Calculated properties

zinc monoselenide, complex formed by a chlorine dopant on a selenium site and hydrogen at an interstitial site (Cl_Se–H_i), charge 0, C2v symmetry, local vibrational mode: the 2nd highest of 4, a bend or wag of H across its bonds to Zn and Zn by PBEsol at r²SCAN's lattice → harmonic mode frequency ω (64-site supercell, Brillouin zone sampled at one point) 747 1/cm